DFT results

formula  symmetry  functional  mean atomic volume [Å3/atom]
Y4CON2  R-3m  DFT (r2SCAN)  15.2
Mg4TiN4  P-1  r²SCANh  11.8
Co2Be9Si  P-4m2  DFT (r2SCAN)  8.1
Zr2CN  R-3m  DFT (r2SCAN)  12.6
Cu3TaSe4  P-43m  B3LYP  25.5
BiAs  Pnma  HSE06+D3  25.9
Cs3Bi2V3O12  P6_3  DFT (r2SCAN)  19.9
Li2Ti3Pd2AuInAl2  Imm2  hybrid DFT (HSE06)  15.9
YGaSi  P-6m2  DFT (r2SCAN)  19.6
Cu3Au3Nb2Se8  R3m  hybrid DFT (HSE06)  26.0
Tl3VO4  Imm2  r²SCAN+rVV10  18.9
Ba4Pb3Ti4Nb4O24  R-3m  DFT (r2SCAN)  13.2
Na2CdSiO4  Pc  DFT (r2SCAN)  13.7
WAlB MAB phase  -  r²SCAN+rVV10  11.5
Sr6PbFe4O10Br4Cl2  P-4m2  r²SCAN+U  19.7
Er2HfSeS4  Pnma  DFT (r2SCAN)  20.4